hydroxylated α-cristobalite SiO₂(101) (single silanols, 4.9 OH/nm²), band of the O-H stretch of weakly hydrogen-bonded OH bonded to Si (one mode per cell) at the reacting site before the step O-HfCl3* + NH3 → O-HfCl2(NH2)* + HCl (earlier: HfCl4 binds at O-H and loses Cl as HCl), 1.6 nm² cell
functional: rev-vdW-DF2
average length of the bonds undergoing the stretching vibration: 0.974 angstrom

(111) face of bare iridium, ordered monolayer of the alkyne C12H5F17 (R-C≡CH → RCC* + ½ H2, R = 1H,1H,2H,2H-perfluorodecyl), 2.62 molecules per nm², 1 per cell
functional: optB88-vdW on rev-vdW-DF2 geometries
remark: this kind of calculation missed its lab check; such changes were mostly too negative; noisy by about 0.05 eV
overlayer-induced change in work function ΔW: -0.58 eV

Ge(111), with one H on each top Ge atom, ordered monolayer of the alkene C14H28 (Ge-H* + R-CH=CH2 → Ge-CH2CH2R*, R = dodecyl), 4.81 molecules per nm², 2 per cell
functional: rev-vdW-DF2
remark: this kind of calculation missed its lab check; such tilts were far too large
mean tilt angle θ of the tails relative to the surface normal: 34.5 deg

InGaZnO₄ (IGZO) [#10], Sn-N pair (Sn_In–N_O), with its cations ordered, on the In site with 6 O neighbours at a mean 2.19 Å and the O site with 1 Ga + 3 In neighbours at a mean 2.15 Å, net spin 1 μB at charge +1 and 0 μB at charge 0
functional: DFT (r2SCAN)
remark: the pair isn't bound at some charges; from an extrapolated curve; such values missed their lab check
lattice relaxation energy in charge state +1, starting from the relaxed structure of charge state 0: 0.70 eV
dimensionless Huang–Rhys coupling constant S for the defect relaxing in charge state +1 from its charge 0 geometry: 21

orthorhombic (Pca2_1) HfO₂(111) ferroelectric capacitor with Ru(0001) electrodes at zero bias, 6 cation planes thick, hcp Ru strained to fit the film, abrupt single-domain model, polarization counted from cubic fluorite, with 1 O added for each outermost cation at its top interface, polarized away from the top interface
functional: TASK on r2SCAN+rVV10 geometries
remark: not checked against measurements
normal component of the electric field within the film (negative if directed against the polarisation): -5.5 MV/cm

α-Al2O3 [R-3c], C on O's site next to Ca on Al's site, charge -1, spin 1, about C1 symmetry, nucleus: Al with 5 O at 1.85 to 1.98 Å and 1 C at 2.08 Å, 2.08 Å from the atom with the most spin
functional: PBEsol on HSE06 geometries
aluminum-27 nuclear quadrupole coupling eQV_zz/h: -3.70 MHz
spin density integrated over the atom's Voronoi cell: 0.061 electrons

C (carbon) [#227], O–vacancy pair (v_C–O_C), in its lowest form at each charge
functional: DD-r2SCAN
(+/0) defect level above the top of the valence band: 1.88 eV
rate of change with pressure of ET − EV for the (+1/0) level: -3 meV/GPa
pressure coefficient of EC − ε(+1/0): 8 meV/GPa

Si on Ga's site with added H near the interface of Al2O3 on GaN(0001), 3.5 Å into the GaN from interface 1, the Ga face, (0001), of GaN against Al2O3
functional: HISS
remark: one site in one model; the passivant doesn't stay bonded at the defect; its depth differs with its charge; not checked against measurements
energy released on binding a free H atom when EF lies at the top of the GaN valence band: 3.67 eV
energy cost of removing the bound H as a free atom with EF at mid-gap of GaN: 1.64 eV

H₂PO₄⁻ pathway for Si–O cleavage of the SiO_xN_y model cluster Si(NH₂)₃-OSiH₃ in water, 3 further explicit waters, etchant at 1 mol/L, an alternative to the lowest path found, associative path
functional: LC-ωPBE-D3(BJ)/SMD//B3LYP-D4
remark: this method missed its lab check
ΔG‡ at 25 °C (maximum rise in G from the reactants or any prior minimum): 100.0 kJ/mol

the reactant complex of the gas-phase oxidative addition Ru(tmm)(CO)2 + SiHCl3 → RuH(SiCl3)(tmm)(CO)2, singlet; tmm: trimethylenemethane
functional: ωB97X-D3(BJ)
ΔS with respect to the free reactants at 298 K and 1 bar: -167.4 J/(mol K)
length of the extra ruthenium-chlorine bond connecting the two reaction partners: 2.52 angstrom
order of the additional ruthenium-chlorine bond between the two reacting species from Mayer analysis: 0.34
overall charge on the first reactant's atoms by Hirshfeld (stockholder) partitioning: -0.13 e

monoclinic hafnium oxide, S-Ba pair (S_O–Ba_Hf), charge +4, at a 3-fold site of O, C1 symmetry, local vibrational mode: the highest of 3, mainly a stretch of O-S
functional: RPBE at r2SCAN's lattice
remark: its lab check passed, but had no case like this
harmonic vibrational frequency: 906 1/cm

the aqueous equilibrium [Y(C2H5O7P2)(H2O)6] ⇌ [Y(C2H4O7P2)(H2O)4]⁻ + 2 H2O + H⁺, ligand, in any protonation state: 1-hydroxyethane-1,1-diphosphonate
functional: ωB97M-V/SMD//B3LYP-D4 with 12 explicit outer waters
remark: this method missed its lab check; the method's mean absolute error on like measurements is 1.6 log units
acidity constant pK_a at 25 °C: 8.9
standard molar Gibbs energy of reaction at 25 °C: 50.9 kJ/mol

NbSi₂ (niobium disilicide) [#180], dissolved Ru, rich limits set by the pure elements or spontaneous vacancies, ignoring other compounds
functional: optB86b-vdW on r2SCAN geometries
remark: the same calculation in r2SCAN missed its lab check; this route is in doubt
equilibrium activation energy Q for diffusion via Nb vacancies in the Nb-rich limit, measured from its lowest-energy site: 8.28 eV
equilibrium activation energy for diffusion by the Nb vacancy mechanism, relative to its most stable site (Si-rich limit): 6.68 eV

Re (rhenium) [#194], cleavage on the (10-10) plane, cut between atomic planes 1.59 Å apart
functional: PBEsol on rescaled r2SCAN geometries
remark: not checked against measurements; in r2SCAN the structure is unstable, or nearly so, even before it's strained
relaxed work of separation W_sep in the 1×1 surface cell (both surfaces combined): 6.55 J/m²
sum of the unrelaxed surface energies of the two cleavage faces (γ1 + γ2): 6.82 J/m²
ideal cleavage strength (rigid separation, estimated at the opening where the r2SCAN stress peaks): 44.0 GPa

amorphous SiOₓ with x = 1.75 (modelled as Si40O70), reaction Si-Si + HBr → Si-Br + H-Si of one molecule with one Si-Si bond, at one 2.32 Å bond picked as typical, with the attacked Si bonded to 3 O and 1 Si, and the leaving Si to 2 O and 2 Si at angles of 106°, 106° and 117° to the bond
functional: r2SCAN+rVV10
remark: this method missed its lab check on reaction energies; the glass is a bond-switching model; other bonds change too
ΔE_rxn (vs. free molecule + empty glass, negative = favourable): 2.07 eV

amorphous In-Ga oxide (In:Ga = 1:5), O atom (bonded to 2 In and 1 Ga; 3.26 Å from the defect) at interstitial H (charge +1; as a hydroxyl; nearest metals Ga at 2.4 Å, Ga at 2.6 Å, Ga at 2.7 Å, In at 2.8 Å and In at 2.9 Å)
functional: DFT (r2SCAN)
remark: not checked against measurements; a learned potential made the glass; without the cell's charged background, about 0.2 eV higher per unit of positive charge; with the core hole its sign may differ
initial-state O 1s core-level binding energy shift relative to the O average in the defect-free film: -1.14 eV
change in the atom's initial-state O 1s binding energy on introducing the defect: 0.15 eV

amorphous In-Ga-Zn-O (In:Ga:Zn = 3:1:1), O atom (neighbours In at 2.14 Å (which has 4 O), In at 2.14 Å (4 O), In at 2.17 Å (6 O), Zn at 2.19 Å (4 O); 1.96 Å from the defect) at an O vacancy holding one H (charge -1; as H on metal; the missing O was bonded to 3 In and 1 Zn; nearest metals In at 2.0 Å, Zn at 2.2 Å, In at 2.3 Å, In at 2.3 Å and Ga at 3.0 Å)
functional: HSE06 on r2SCAN geometries
remark: such values missed their lab check; a learned potential made the glass; it may ionize in a larger cell; metals trap two of the electrons, and in HSE06 such forms are almost never as stable as charge +1; includes a lasting rearrangement of the glass
¹⁷O C_Q: -2.42 MHz
asymmetry ηQ of the quadrupole coupling tensor: 0.86

(111) face of bare platinum, ordered monolayer of the amine C10H6F17N (R-NH2 → RNH2*, R = 1H,1H,2H,2H-perfluorodecyl)
functional: optB88-vdW on rev-vdW-DF2 geometries
remark: this kind of calculation missed its lab check
most favourable monolayer density in terms of energy per molecule (of 2.5, 3 and 3.75): 2.50 molecules/nm²

Cl on O's site in amorphous Ga-Zn oxide (Ga:Zn = 1:1), charge +1, as a chloride ion, with Cl bonded to Zn at 2.28 Å, Ga at 2.39 Å, Zn at 2.54 Å
functional: DFT (r2SCAN)
remark: a learned potential made the glass
wavenumber of the highest harmonic normal mode of the defect in a frozen host: 271 1/cm
net Bader charge of that chlorine atom: -0.65 e

the gas-phase reaction CoCp(CO)2 + Si(OCH3)(OSiH3)3 → Co(CH3O)(CO)2 + Si(OSiH3)3(cyclo[CHCHCHCHCH]), second reactant: a molecular model of a methoxy group; surface modeled: silica
functional: PBE0-D3(BJ)//ωB97X-D3(BJ)
remark: not checked against measurements; a lower saddle may exist
enthalpy of the transition state at 298 K relative to the separated reactants for step 2 of 2 on the triplet pathway: 148.7 kJ/mol

paratellurite (tellurium dioxide), Fe-on-Te substitution (Fe_Te)
functional: DFT (r2SCAN)
remark: this charge state isn't settled
shortest Fe–O separation, defect charge -1: 1.83 angstrom
Δr(Fe) from the lattice site, q = -1: 0.38 angstrom
shortest Fe–O separation, defect charge -2: 1.91 angstrom
Δr(Fe) from the lattice site, q = -2: 0.50 angstrom

interstitial hydrogen in amorphous indium gallium zinc oxide (In:Ga:Zn = 2:2:1), 168-atom sample no. 8
functional: HSE06 (relaxed in HSE06) + transition-state theory with r2SCAN prefactors
remark: a learned potential made the glass; the activation energy is too high, to judge by measurements
log10 D (cm²/s) at 100 °C, q = +1: -15.2
log10 D (cm²/s) at 200 °C, q = +1: -12.4
log10 D (cm²/s) at 300 °C, q = +1: -10.5
log10 D (cm²/s) at 400 °C, q = +1: -9.2

NbC [Fm-3m], Zn on C's site
functional: DFT (r2SCAN)
remark: not checked against measurements
Zn impurity formation energy, referenced to bulk Zn and diamond: 3.37 eV

GaP (F-43m) with Si on 6.25% of the P sites (1.5×10²¹ cm⁻³), periodic array of neutral dopants, at the undoped r2SCAN lattice, no spin-orbit coupling
functional: HSE06 on r2SCAN geometries
remark: not checked against measurements
shift of the valence band maximum on doping, referenced to the host atomic cores: 0.283 eV
unfolded weight at the valence band edge Ev: 89 %
percentage contribution of silicon to the valence band maximum (VBM): 8.1 %
conduction-band shift ΔEc relative to the undoped crystal, aligned at the host cores: 0.053 eV
spectral weight PKm(k) of the conduction band edge state: 99 %
Si character at the bottom of the conduction band: 1.3 %